DFT results

## hcp Ru
PBE results
lattice parameter along the a axis: 2.719 Å
cell parameter along the c axis: 4.283 Å
density: 12.24 g/cm³
average nearest-neighbor distance: 2.656 Å
minimum distance from Ru to any other atom: 2.656 Å
measured: a = 2.699, c = 4.273 Å (hcp), density = 12.2 g/cm³ (hexagonal close packed)

## ZrO₂ (P4₂/nmc), uniaxial strain ε = +1% along [110]
rigid-ion Morse (force field) results
remark: doubtful
energy relative to the unstrained structure: 2.159 meV per atom
uniaxial tensile stress (negative in compression): 6.245 GPa